Calculated properties

compound, space group, system, functional, remark, surface formation energy [J/m²]
InAl2AsBi2, Cm, "(010) surface, 8.9 Å film", PBEsol, doubtful: it includes the strain energy of another functional's geometry, 0.5
EuO, Fm-3m, "(001) surface, 5.1 Å film", PBE, -, 0.5
Ba3Cd2As4, C2/m, "(010) surface, 7.0 Å film", PBE, -, 0.6
Ru2Pt, C2/m, "(110) surface, 7.8 Å film", SevenNet-l3i5 (machine-learned potential), -, 2.4
CoNiSi4, R-3m, "(11-20) surface, 5.7 Å film", PBE, doubtful: it includes the strain energy of another functional's geometry, 1.6
TiVN2, P4/mmm, "(110) surface, 4.1 Å film", LDA, doubtful: it includes the strain energy of another functional's geometry, 1.7
tetragonal Al3NAs2(100) slab, I-4m2, 9.4 Å slab, PET-OMAD-S (machine-learned potential), -, 0.7
rhombohedral InGa2Al2As5(11-20) slab, R3m, 6.1 Å slab, PET-OMat-S (machine-learned potential), -, 0.6
rhombohedral LiNiOS(11-20) slab, R3m, 9.1 Å slab, PBE, -, 0.8
monoclinic GeSn2N4(010) slab, P21/m, 8.3 Å slab, PBEsol, -, 1.7
orthorhombic VSi2(001) slab, Fddd, 8.3 Å slab, PET-OMAD-S (machine-learned potential), -, 2.2
EuFe2As2, I4/mmm, "(101) surface, 11.0 Å film", r²SCAN, doubtful: it includes the strain energy of another functional's geometry, 0.8
C14 ScMn2(10-10) slab, -, 8.4 Å slab, PBEsol, doubtful, 2.2
trigonal GaAl3N3P(11-20) slab, P3m1, 5.0 Å slab, r²SCAN, doubtful: it includes the strain energy of another functional's geometry, 1.3
CuPt-ordered GaAs0.5Sb0.5(11-20) slab, R3m, 8.5 Å slab, PET-OMat-S (machine-learned potential), -, 0.4
orthorhombic Li2AgSb(100) slab, Cmcm, 4.0 Å slab, revPBE+D3(BJ), doubtful: it includes the strain energy of another functional's geometry, 0.8
cubic Ni2Si(110) slab, Fm-3m, 13.2 Å slab, MACE-MPA-0 (machine-learned potential), -, 1.6
monoclinic CuInF4(100) slab, C2/m, 10.3 Å slab, PBE+U+D3(BJ), doubtful, 1.0
monoclinic CoNiGeSi(001) slab, P21, 13.8 Å slab, PBE, -, 0.9
orthorhombic InBAsP(100) slab, Pmn21, 5.5 Å slab, PBEsol, -, 0.8
orthorhombic PtNiGe2(010) slab, Pmc21, 11.9 Å slab, PBEsol, -, 1.9
orthorhombic Fe2PtNi(110) slab, Pmmm, 4.2 Å slab, EAM (force field), -, 2.1
trigonal Cd2HgS2Se(11-20) slab, P3m1, 8.5 Å slab, RPBE, doubtful: it includes the strain energy of another functional's geometry, 0.2
monoclinic TiVSi4(010) slab, P21/m, 5.3 Å slab, r²SCAN, doubtful: it includes the strain energy of another functional's geometry, 1.7